First-principles data

Crystal; Symmetry; System; Method; Remark; Result; observed
Fe3Ge; Pm-3m; -; DFT (PBE); without LO-TO splitting; top optical phonon 273 cm-1; -
trigonal LaScO3 (lanthanum scandium oxide); P3m1; under 8 GPa pressure; DFT (PBEsol); -; mean electron mass 1.03 m_e; -
trigonal CuAgBr2; P3m1; -; DFT (PBEsol); without LO-TO splitting; top optical phonon 175 cm-1; -
rhombohedral FeMnOS; R3m; -; DFT (PBEsol); -; net moment 1.77 μB/atom; -
orthorhombic ordered In0.2Ga0.8As; Imm2; -; GFN1-xTB (tight binding); -; bulk modulus 59 GPa; -
rhombohedral ordered MnSi0.25Ge0.75; R3; +1.5% biaxial strain parallel to (11-20); DFT (PBE); -; net moment 0.98 μB/atom; -
rhombohedral WNbCuO6; R3; -; SevenNet-0 (machine-learned potential); without LO-TO splitting; top optical phonon 885 cm-1; -
orthorhombic yttrium nickelate; -; -; DFT (PBE); -; largest spin moment on one atom 0.752 μB; YNiO3 (monoclinic perovskite, P21/c): ordered moment 0.7 μB (for Ni, Ni4+ site of charge-disproportionated structure)